With HSE, we obtain for a neutral germanium-on-silicon antisite (site 1 of 5) in Sn2Si5Ge7 (P1, #1) (28-atom cell) a theoretical widest gap in the density of states around E_F of 0.858 eV and a theoretical HOMO-LUMO energy gap ΔE_HL of 0.858 eV.